{"formula": "ZrCuGa", "sg": "Pnma, No. 62", "xc": "r2SCAN", "enthalpy of formation [eV atom⁻¹]": -0.51}
{"formula": "Ti5Cu3", "sg": "Im-3m", "xc": "MACE-MPA-0 (machine-learned potential)", "enthalpy of formation [eV atom⁻¹]": -0.03}
{"formula": "MgZn2InGaO6", "sg": "Pm, No. 6", "xc": "MACE-MPA-0+D3(BJ) (machine-learned potential)", "enthalpy of formation [eV atom⁻¹]": -1.93}
{"formula": "Hf6VZn5", "sg": "Cmmm, No. 65", "xc": "SevenNet-0 (machine-learned potential)", "enthalpy of formation [eV atom⁻¹]": -0.18}
{"formula": "ZnTe", "sg": "Pmmn", "xc": "r2SCAN", "enthalpy of formation [eV atom⁻¹]": -0.47, "measured": "ZnTe (F-43m): formation enthalpy = -30 kcal/mol (298 K)"}
{"formula": "LiZn2GaSe4", "sg": "I-42m", "xc": "MACE-MPA-0 (machine-learned potential)", "enthalpy of formation [eV atom⁻¹]": -0.83}
{"formula": "Cs2PoAt6", "sg": "Fm-3m, No. 225", "xc": "HSE06", "enthalpy of formation [eV atom⁻¹]": -1.18}
{"formula": "K2TiF5", "sg": "Immm", "xc": "HSE06", "enthalpy of formation [eV atom⁻¹]": -3.34}
{"formula": "YSc2Al", "sg": "P4mm, No. 99", "xc": "r2SCAN", "enthalpy of formation [eV atom⁻¹]": -0.21}
{"formula": "TaGeTe4", "sg": "Cmc2_1, No. 36", "case": "2D sheet, 1 layer", "xc": "MS-PBEl", "remark": "doubtful: it includes the strain energy of another functional's geometry", "enthalpy of formation [eV atom⁻¹]": -0.21}
{"formula": "La3Ti2N6", "sg": "I4/mmm, No. 139", "xc": "HSE06", "remark": "doubtful: it includes the strain energy of another functional's geometry", "enthalpy of formation [eV atom⁻¹]": -1.47}
{"formula": "Zr2PtGe2", "sg": "C2/m", "xc": "r2SCAN", "enthalpy of formation [eV atom⁻¹]": -0.96}
{"formula": "Ba3Pd2Ge4", "sg": "C2/m, No. 12", "xc": "PBEsol", "enthalpy of formation [eV atom⁻¹]": -0.68}
{"formula": "Mg3Au", "sg": "P63cm", "xc": "r2SCAN", "enthalpy of formation [eV atom⁻¹]": -0.43}
{"formula": "KAg3ZrSe4", "sg": "P-43m, No. 215", "xc": "PBEsol", "enthalpy of formation [eV atom⁻¹]": -0.70}
{"formula": "Ca2CuNiSi4", "sg": "Imm2, No. 44", "xc": "PBEsol", "enthalpy of formation [eV atom⁻¹]": -0.48}
{"formula": "Hf3Ga3Al4Tl2", "sg": "F222, No. 22", "xc": "LDA", "remark": "doubtful: it includes the strain energy of another functional's geometry", "enthalpy of formation [eV atom⁻¹]": -0.27}
{"formula": "Sr2Li2CuAgO4", "sg": "C2, No. 5", "xc": "HSE06", "enthalpy of formation [eV atom⁻¹]": -1.70}
{"formula": "CaIn2", "sg": "P6_3/mmc, No. 194", "xc": "PBEsol", "enthalpy of formation [eV atom⁻¹]": -0.49}
{"formula": "WAu3", "sg": "Fm-3m, No. 225", "xc": "MACE-MPA-0 (machine-learned potential)", "enthalpy of formation [eV atom⁻¹]": 0.54}
{"formula": "RhNiSi2", "sg": "P4mm, No. 99", "xc": "optPBE-vdW", "enthalpy of formation [eV atom⁻¹]": -0.49}
{"formula": "Zr3TiN", "sg": "C2/m, No. 12", "xc": "PET-OMat-S (machine-learned potential)", "enthalpy of formation [eV atom⁻¹]": -0.71}
{"formula": "LiTl2TiCl6", "sg": "P-3m1, No. 164", "xc": "LDA", "remark": "doubtful: it includes the strain energy of another functional's geometry", "enthalpy of formation [eV atom⁻¹]": -1.51}
{"formula": "ScCu3Ga2", "sg": "P6_3/mmc, No. 194", "xc": "PBEsol", "enthalpy of formation [eV atom⁻¹]": -0.33}
{"formula": "Ti2Co3Al2", "sg": "R3m, No. 160", "xc": "HSE06", "remark": "doubtful: it includes the strain energy of another functional's geometry", "enthalpy of formation [eV atom⁻¹]": -0.14}
{"formula": "CoAu5", "sg": "P4/mmm, No. 123", "xc": "SevenNet-l3i5 (machine-learned potential)", "enthalpy of formation [eV atom⁻¹]": 0.12}
{"formula": "SrMg5O6", "sg": "C2/m, No. 12", "xc": "SevenNet-l3i5+D3(BJ) (machine-learned potential)", "enthalpy of formation [eV atom⁻¹]": -2.70}
{"formula": "Au7Cd2Ga2", "sg": "C2/m, No. 12", "xc": "PBEsol", "enthalpy of formation [eV atom⁻¹]": -0.13}
{"formula": "In5As4Sb", "sg": "Imm2, No. 44", "xc": "r²SCAN+SOC", "remark": "doubtful: it includes the strain energy of another functional's geometry", "enthalpy of formation [eV atom⁻¹]": -0.35}
{"formula": "InGaNAs", "sg": "R3m, No. 160", "xc": "PET-OMat-S (machine-learned potential)", "enthalpy of formation [eV atom⁻¹]": 0.04}
{"formula": "La3PdGa3Ge2", "sg": "P-62m, No. 189", "xc": "HSE06", "enthalpy of formation [eV atom⁻¹]": -0.87}
{"formula": "RuCoCu2Al6", "sg": "P3m1, No. 156", "xc": "PBEsol", "enthalpy of formation [eV atom⁻¹]": -0.40}